Simulation summary

Crystal & Symmetry & Case & Functional & Remark & Specific surface energy [J m⁻²] & experimental value \\
\hline
zinc tin nitride (ZnSnN$_{2}$) & P-6m2, No. 187 & (11-20) surface plane, 5.5 Å film & DFT-PBE & - & 0.9 & - \\
tantalum pentoxide (Ta$_{2}$O$_{5}$) & Pmmn, No. 59 & (0 1 0) surface plane, 6.6 Å film & DFT-PBEsol & doubtful: it includes the strain energy of another functional's geometry & 0.9 & - \\
Ti$_{2}$CN & P4/mmm, No. 123 & (1 1 0) surface plane, 10.6 Å film & DFT-PBEsol & - & 1.7 & - \\
In4S5Se & C2 & (100) surface, 14.6 Å film & vdW-DF-cx & doubtful: it includes the strain energy of another functional's geometry & 0.6 & - \\
ScNbSi$_{2}$ & Pmc2$_{1}$, No. 26 & (0 1 0) surface plane, 15.6 Å film & DFT-PBE & - & 1.9 & - \\
SnSi2 & I4/mmm & (100) surface, 5.0 Å film & DFT-PBEsol & - & 0.6 & - \\
HfZrTiN3 & Imm2 & (010) surface, 6.7 Å film & PET-OMat-S (machine-learned potential) & - & 1.1 & - \\
CuMnAs & P4/nmm, No. 129 & (1 0 0) surface plane, 3.5 Å film & MACE-MPA-0 (machine-learned potential) & not the ground state & 0.8 & - \\
Ta2CN & Imm2 & (100) surface, 4.5 Å film & r2SCAN+SOC & doubtful: it includes the strain energy of another functional's geometry & 3.2 & - \\
Hf$_{2}$CN & P-3m1, No. 164 & (10-10) surface plane, 8.2 Å film & r2SCAN+SOC & doubtful: it includes the strain energy of another functional's geometry & 2.7 & - \\
MoPt2-type VPt$_{2}$ & - & (1 1 0) surface plane, 8.9 Å film & DFT-PBEsol & doubtful: it includes the strain energy of another functional's geometry & 2.4 & - \\
TaFeP & Pnma, No. 62 & (0 0 1) surface plane, 13.7 Å film & DFT-PBEsol & doubtful & 3.3 & - \\
CoAg & P-6m2 & (11-20) surface, 5.3 Å film & optB88-vdW & doubtful: it includes the strain energy of another functional's geometry & 1.5 & - \\
hcp lanthanum & P6$_{3}$/mmc, No. 194 & (10-10) surface plane, 15.9 Å film & DFT-PBEsol & doubtful: the k-mesh, or the interpolation on it, may be too coarse & 0.9 & - \\
Al5As2Sb3 & I-4m2 & (100) surface, 8.5 Å film & DFT-PBE & doubtful: it includes the strain energy of another functional's geometry & 0.6 & - \\
rock-salt TiC & Fm-3m & (001) surface, 4.3 Å film & DFT-PBEsol & - & 2.0 & TiC (Fm-3m): mean surface energy = 1.19 J/m² (polycrystal) \\
ordered PbS$_{0.8}$Se$_{0.2}$ & R-3m, No. 166 & (11-20) surface plane, 6.4 Å film & BLYP & doubtful: it includes the strain energy of another functional's geometry & 0.4 & - \\
ordered InP$_{0.5}$As$_{0.5}$ & R3m, No. 160 & (11-20) surface plane, 8.5 Å film & DFT-PBEsol & - & 0.6 & - \\
rock-salt BaTe & Fm-3m & (110) surface, 12.5 Å film & DFT-PBEsol & doubtful: it includes the strain energy of another functional's geometry & 0.6 & - \\
Ga$_{3}$As$_{2}$Sb & Imm2, No. 44 & (1 0 0) surface plane, 4.1 Å film & DFT-PBEsol & - & 0.5 & - \\
scotlandite (lead sulfite) & - & (0 1 0) surface plane, 10.6 Å film & DFT (LDA) & doubtful: it includes the strain energy of another functional's geometry & 0.5 & - \\
YInN$_{2}$ & P4/mmm, No. 123 & (1 1 0) surface plane, 4.8 Å film & DFT (LDA) & doubtful: it includes the strain energy of another functional's geometry & 1.1 & - \\
TiCrO$_{4}$ & Cmmm, No. 65 & (1 0 0) surface plane, 12.7 Å film & DFT-PBEsol & - & 0.7 & - \\
δ-hafnium nitride & - & (0 0 1) surface plane, 15.9 Å film & DFT-PBEsol & doubtful: it includes the strain energy of another functional's geometry & 1.8 & - \\